Computed values

We ran r²SCAN on Be1 Nb1 Pt2 [P4/mmm, no. 123] and found that its avg. Bader vol. (Nb) is 13.1 Å3, its avg. Bader vol. (Pt) is 19.9 Å3 and its avg. Bader vol. (Be) is 1.9 Å3.
We ran r²SCAN on Pt5 Sb2 Sr1 [Immm, no. 71] and found that its optical absorption per unit volume of a small spherical particle in water between 400 and 700 nm is 22 μm²/μm³ and its optical absorption per unit volume of a small spherical particle in water between 700 and 1350 nm is 5.8 μm²/μm³.